{"compound": "Hf5Ga3S", "space_group": "#193", "method": "r²SCAN", "Hf 5d projected DOS at the Fermi level (states/eV per Hf atom)": 0.79, "Ga 4s projected DOS at the Fermi level (states/eV per Ga atom)": 0.005, "Ga 4p projected DOS at the Fermi level (states/eV per Ga atom)": 0.18, "S 3p projected DOS at the Fermi level (states/eV per S atom)": 0.089}
{"compound": "Tl5InI6", "space_group": "#12", "method": "r2SCAN+rVV10", "number of electrons in occupied 5p states per I atom": 5.2, "DOS-weighted average of E − E_VBM over occupied I 5p states [eV]": -2.09}
{"compound": "Li2Mn3I8", "space_group": "#166", "method": "r2SCAN+U+rVV10", "number of electrons in occupied 3d states per Mn atom": 5.3, "DOS-weighted average of E − E_VBM over occupied Mn 3d states [eV]": -3.90, "number of electrons in occupied 5p states per I atom": 5.6, "DOS-weighted average of E − E_VBM over occupied I 5p states [eV]": -1.89}
{"compound": "HfCoNiIn", "space_group": "#216", "method": "r²SCAN", "absolute local spin moment on Co including SOC [Bohr magnetons]": 1.55, "absolute local spin moment on Ni including SOC [Bohr magnetons]": 0.54, "total spin moment (SOC included) [μB per formula unit]": 1.95}
{"compound": "RbTlTeSe4", "space_group": "#8", "method": "r2SCAN+rVV10 shifted to the HSE06 gap", "refractive index at 589 nm normal to the bc plane": 3.05, "RI at 589 nm (along b)": 3.74, "refractive index along the c axis at 589 nm": 4.35}
{"compound": "CuInF6", "space_group": "#12", "method": "r2SCAN+rVV10", "mean atoms-in-molecules (AIM) basin volume for Cu [Å³]": 7.0, "mean atoms-in-molecules (AIM) basin volume for In [Å³]": 11.3, "mean atoms-in-molecules (AIM) basin volume for F [Å³]": 13.3}
{"compound": "Ti2FeAl", "space_group": "#123", "method": "r²SCAN", "Ti 3d projected DOS at the Fermi level (states/eV per Ti atom)": 0.82, "Fe 3d projected DOS at the Fermi level (states/eV per Fe atom)": 0.40, "Al 3p projected DOS at the Fermi level (states/eV per Al atom)": 0.14}
{"compound": "Ti2Al4C5", "space_group": "#166", "method": "r²SCAN", "mean atoms-in-molecules (AIM) basin volume for Ti [Å³]": 8.3, "mean atoms-in-molecules (AIM) basin volume for Al [Å³]": 4.1, "mean atoms-in-molecules (AIM) basin volume for C [Å³]": 17.4}
{"compound": "MgCuGa5", "space_group": "#123", "method": "r²SCAN", "ρλ product along the least favorable axis [×10⁻¹⁶ Ω m²]": 8.78}
{"compound": "Na3Ti2VTe6", "space_group": "#12", "method": "r2SCAN+rVV10", "magnetisation μ_0M [T]": 0.15}
{"compound": "BaCu2Te2", "space_group": "#139", "method": "HSE06", "calculated direct band gap [eV]": 0.76, "calculated band gap including spin-orbit coupling [eV]": 0.58, "calculated SOC-corrected minimum direct gap [eV]": 0.58}
{"compound": "Sc2Ti2Sb2N", "space_group": "#139", "method": "r²SCAN", "nearest-neighbour Ti–N distance [Å]": 2.09, "nearest-neighbour Sc–N distance [Å]": 2.31, "nearest-neighbour Ti–Sb distance [Å]": 2.96}